## C$_{4}$MoSiW$_{2}$ (space group P3m1, No. 156)
GGA-PBEsol results
second-order elastic constant C$_{33}$: 464.2 GPa
second-order elastic constant C$_{44}$: 35.10 GPa
ν$_{H}$: 0.390
v$_{L}$ (polycrystal): 5.872 km/s
aggregate shear-wave velocity V$_{S}$: 2.493 km/s
Θ$_{D}$ (elastic): 366.9 K

## HfCu2 (space group P6/mmm), +0.75% biaxial strain in the (0001) plane
r²SCAN results
remark: doubtful
strain energy E$_{s}$: 1.457 meV/atom